When CrB-type calcium monosilicide (Cmcm) (compare: elements) is calculated with PBEsol, the PBEsol band gap is 0.00 eV. When LiRuIn2 (Fm-3m) (compare: mixture) is calculated with PBEsol, the PBEsol band gap is 0.00 eV. When Li₂Cd₂Al (R3̄m) (compare: elements) is calculated with PBEsol, the PBEsol band gap is 0.00 eV. When SrAl4 (I4/mmm) (compare: elements) is calculated with PBEsol, the PBEsol band gap is 0.00 eV.